We ran r2SCAN on the (11-1) surface of Cs8HfMo6O24 (space group C2/m) and found that its surface energy per unit area is 0.18 J/m². When intermetallic CoZn3Ga (41-50) (space group R-3m) (NM calculation) is calculated with r2SCAN, the surface energy per unit area is 1.38 J/m². We ran r²SCAN+rVV10 on the (111) surface of Ba2Zn2As2O (space group P-4m2) and found that its surface energy per unit area is 0.69 J/m². We ran r2SCAN on intermetallic TaIrAu (210) (space group Pnma) and found that its surface energy per unit area is 2.22 J/m². When A15 Mo3Ge (100) is calculated with r2SCAN, the surface energy per unit area is 2.48 J/m². We ran r2SCAN on a (110)-oriented surface of tungsten silicide W5Si6 (space group I4/mmm) and found that its surface energy per unit area is 2.49 J/m². When GaZn2GeSiAs5 (130) (space group C222_1) is calculated with r²SCAN+rVV10, the surface energy per unit area is 0.89 J/m². When a (20-1)-oriented surface of holmium gallium antimonide Ho15Ga29Sb (space group Cm) is calculated with r2SCAN, the surface energy per unit area is 1.24 J/m². When ZnGe2Te (01-12) (space group P-3m1) is calculated with r2SCAN, the surface energy per unit area is 0.11 J/m². We ran r²SCAN+rVV10 on a (0001)-oriented surface of thallium lead bismuth oxide Tl7Pb15Bi5O (space group R3m) and found that its surface energy per unit area is 0.42 J/m². When intermetallic WNiPt (100) (space group Pnma) (NM calculation) is calculated with r2SCAN, the surface energy per unit area is 2.61 J/m². When intermetallic Sr2IrBe (0001) (space group R3m) is calculated with r²SCAN+rVV10, the surface energy per unit area is 0.37 J/m². We ran r²SCAN+D4 on the (01-15) surface of SbTe2 (space group R-3m) and found that its surface energy per unit area is 0.24 J/m². When intermetallic ThCu4Zn (311) (space group F-43m) is calculated with r2SCAN, the surface energy per unit area is 1.58 J/m². We ran r²SCAN+rVV10 on a (10-14)-oriented surface of cesium neodymium selenide CsNdSe2 (space group R-3m) and found that its surface energy per unit area is 0.42 J/m². We ran PBEsol on Ba3NTe (110) (space group Cmcm) and found that its surface energy per unit area is 0.32 J/m². When a (110)-oriented surface of tin niobium oxide Sn2Nb2O7 (space group C2/c) is calculated with r²SCAN+rVV10, the surface energy per unit area is 0.82 J/m². When CdRbBrCl2 (101) (space group P4/mbm) is calculated with r²SCAN+rVV10, the surface energy per unit area is 0.31 J/m². When a (211)-oriented surface of lithium barium strontium phosphide Li2BaSrP2 (space group Pnnm) is calculated with r2SCAN, the surface energy per unit area is 0.69 J/m². We ran r2SCAN on a (101)-oriented surface of terbium scandium iron silicide TbScFe2Si4 (space group P2_1/m) (NM calculation) and found that its surface energy per unit area is 1.68 J/m². When a (101)-oriented surface of beryllium palladium selenide BePdSe2 (space group P4_2/mmc) is calculated with r2SCAN (remark: may be polar), the surface energy per unit area is 0.78 J/m². We ran r²SCAN+rVV10 on Ge2TeSe (0001) (space group P6_3mc) and found that its surface energy per unit area is 0.16 J/m². When intermetallic HfFeCo (110) (space group Imma) is calculated with r2SCAN, the surface energy per unit area is 2.62 J/m². We ran r²SCAN+rVV10 on the (102) surface of AgCuGaAlS4 (space group I-4) and found that its surface energy per unit area is 0.73 J/m². We ran r2SCAN on a (121)-oriented surface of beryllium cobalt aluminum oxide BeCoAlO4 (space group Pnma) (NM calculation) and found that its surface energy per unit area is 2.20 J/m². When a (101)-oriented surface of manganese scandium titanium oxide Mn5Sc3Ti4O16 (space group P2/m) is calculated with r2SCAN, the surface energy per unit area is 1.16 J/m². We ran r2SCAN on the (001) surface of Ba2TiO4 (space group I4/mmm) and found that its surface energy per unit area is 0.42 J/m². We ran r²SCAN+rVV10 on a (11-1)-oriented surface of lanthanum zinc chloride La2Zn3Cl12 (space group C2/c) and found that its surface energy per unit area is 0.27 J/m². We ran r²SCAN+rVV10 on the (100) surface of HgIn4Te2Se (space group P2/m) (remark: perhaps lowered by a distortion) and found that its surface energy per unit area is 0.56 J/m². We ran r2SCAN on intermetallic SrCo2Al9 (21-31) (space group P6/mmm) (NM calculation) and found that its surface energy per unit area is 1.50 J/m². When the (01-11) surface of Ba23HgSb8(BO3)8 (space group P3m1) is calculated with r2SCAN (remark: may be polar), the surface energy per unit area is 0.64 J/m². We ran r2SCAN on a (102)-oriented surface of barium indium oxide BaIn2O4 (space group P2_1/c) and found that its surface energy per unit area is 1.03 J/m².